First-principles data

Within PET-OMat-S+D3(BJ) (machine-learned potential), HfAg₂BaSeS₃ (P1) is found to have an E_form of -1.1 eV per atom. Within PET-MAD-S 1.6 (machine-learned potential), AlTlPAs (P4̄m2) (remark: without LO-TO splitting) is found to have a highest phonon wavenumber at q = 0 (without LO–TO splitting) of 399 1/cm. Within SCAN0, WPbSrO₆ (P312) is found to have a calculated energy band gap of 3.7 eV. GaTiPt (P6₃/mmc) was studied in r²SCAN, where its E_form equals -0.5 eV per atom. Hf2PtS4Se2 (P3m1) was studied in vdW-DF3-opt1, where its harmonic average of the effective mass of holes over crystal directions equals 1.196 m_0. WSc₃O (Pm3̄m) was studied in GGA-PBEsol, where its direction-averaged Drude plasma frequency equals 3.905 eV, its product of resistivity and electron mean free path, averaged over directions equals 15.17 10⁻¹⁶ Ω m², its Poisson's ratio (Voigt–Reuss–Hill average) equals 0.271, its longitudinal acoustic velocity (polycrystalline average) equals 5.766 km/s, its transverse wave speed c_T in a polycrystalline solid equals 3.230 km/s and its elastic-constant Debye temperature T_D equals 424.4 K. Within HSE, InGaAsBi (I2₁2₁2₁) is found to have a calculated energy band gap of 0.0 eV. scandium oxysulfide (P3̄m1) was studied in N12 (remark: without LO-TO splitting), where its highest phonon wavenumber at q = 0 (without LO–TO splitting) equals 498 1/cm.